Calculated properties

Formula  Case  Theory  Remark  Result
bare m-HfO2(001) surface  ordered monolayer of the phosphonic acid C11H23O3P (R-PO(OH)2 → RPO3H* + H*, R = undec-10-enyl, H* on a surface anion), coverage 3.79 molecules nm⁻², 1 per surface cell  rev-vdW-DF2  includes a rearrangement of the surface  number of gauche bonds in the tails 0 per cell; mean number of bonds to the surface 3 per molecule; mean bond length from the molecule's O to the surface's Hf 2.28 Å
clean platinum (111) surface  ordered monolayer of the carboxylic acid C12H22O2 (R-COOH → RCOO* + ½ H2, R = undec-10-enyl), coverage 3.75 molecules nm⁻², 1 per surface cell  rev-vdW-DF2  -  number of gauche bonds in the tails 0 per cell; mean number of bonds to the surface 2 per molecule; mean bond length from the molecule's O to the surface's Pt 2.12 Å
fully OH-capped 4H-SiC(0001) surface, one OH per topmost Si  ordered monolayer of the silanetriol C4H12O3Si (O-H* + R-Si(OH)3 → O-Si(OH)2R* + H2O, R = butyl), coverage 3.49 molecules nm⁻², 2 per surface cell  rev-vdW-DF2  on the hexagonally stacked one of this polytype's two terraces; the silanes aren't cross-linked  number of gauche bonds in the tails 0 per cell; mean number of bonds to the surface 1 per molecule; mean bond length from the molecule's Si to the surface's O 1.65 Å
unfunctionalized AlN(10-10)  ordered monolayer of the carboxylic acid C19H38O2 (R-COOH → RCOO* + H*, R = octadecyl, H* on a surface anion), coverage 4.32 molecules nm⁻², 2 per surface cell  rev-vdW-DF2  -  number of gauche bonds in the tails 0 per cell; mean number of bonds to the surface 1.5 per molecule; mean bond length from the molecule's O to the surface's Al 1.84 Å
bare Al(111)  ordered monolayer of the alkyne C10H18 (R-C≡CH → RCC* + ½ H2, R = octyl), 4.84 molecules per nm², 1 per cell  rev-vdW-DF2  -  number of gauche bonds in the tails 0 per cell; mean number of bonds to the surface 2 per molecule; mean bond length from the molecule's C to the surface's Al 2.17 Å
clean rhodium (111) surface  ordered monolayer of the phosphonic acid C8H19O3P (R-PO(OH)2 → RPO3H* + ½ H2, R = octyl), coverage 4.02 molecules nm⁻², 1 per surface cell  rev-vdW-DF2  -  number of gauche bonds in the tails 0 per cell; mean number of bonds to the surface 2 per molecule; mean bond length from the molecule's O to the surface's Rh 2.13 Å
bare rutile TiO2(110)  ordered monolayer of the carboxylic acid C12H22O2 (R-COOH → RCOO* + H*, R = undec-10-enyl, H* on a surface anion), 5.23 molecules per nm², 2 per cell  rev-vdW-DF2  sensitive to the slab's thickness; not every molecule is bonded to the surface; protons moved, so the layer isn't quite the equation's product  number of gauche bonds in the tails 0 per cell; mean number of bonds to the surface 1 per molecule; mean bond length from the molecule's O to the surface's Ti 2.06 Å